Simulation summary

DFT (PBEsol) gives B8 aluminum arsenide a DOS within ~0.2 eV of E_F of 0.207 states/eV per atom and an average Fermi velocity of 6.677 10⁵ m/s.
DFT (PBEsol) gives YPd₆Sb (P4/mmm) (+2.4% strain along [001], no Poisson relaxation) a DOS within ~0.2 eV of E_F of 0.381 states/eV per atom, a strain energy of 6.291 meV/atom and a σ (uniaxial, tension positive) of 5.066 GPa.
r²SCAN+rVV10 predicts that CoPb (C2/m) has a DOS within ~0.2 eV of E_F of 0.708 states/eV per atom.
DFT (PBEsol) gives AgInSeTe (R3m) ((0001) plane strained biaxially by +1.2%) a DOS within ~0.2 eV of E_F of 0.274 states/eV per atom, a strain energy of 2.046 meV/atom and an average in-plane stress (tensile positive) of 0.992 GPa.
WC gives Sr4Al5Sn (Amm2) a DOS within ~0.2 eV of E_F of 0.528 states/eV per atom.
DFT (PBEsol) predicts that ScHfGa₄ (F4̄3m) has a DOS within ~0.2 eV of E_F of 0.364 states/eV per atom, a VRH shear modulus G of 74.80 GPa, a VRH Young's modulus of 183.3 GPa, an elastic stiffness coefficient c11 of 222.0 GPa, an elastic stiffness coefficient c12 of 55.64 GPa and an elastic stiffness coefficient c44 of 69.69 GPa.
BEEF-vdW predicts that Rh₈Ni (I4/mmm) (4 GPa) has a DOS within ~0.2 eV of E_F of 1.596 states/eV per atom.
DFT (PBEsol) predicts that V₅RhCd₂ (P4̄m2) has a DOS within ~0.2 eV of E_F of 1.392 states/eV per atom.
PBEsol+SOC predicts that TiGa₇ (Fm3̄m) has a DOS within ~0.2 eV of E_F of 0.527 states/eV per atom.
vdW-DF3-opt2 predicts that ZrTiS2 (Pmma) has a DOS within ~0.2 eV of E_F of 0.488 states/eV per atom.
HSE12s predicts that FeNi₄Cu₂ (C2/m) (remark: doubtful: it relaxed to a cell whose proportions differ from the given one's by over 8%) has a DOS within ~0.2 eV of E_F of 0.274 states/eV per atom, a spin polarization near E_F of -14.90 % and a largest local magnetic moment (spin contribution) of 3.478 μ_B.
DFT (PBEsol) gives BaNi2Ge (P63/mmc) a DOS within ~0.2 eV of E_F of 0.785 states/eV per atom.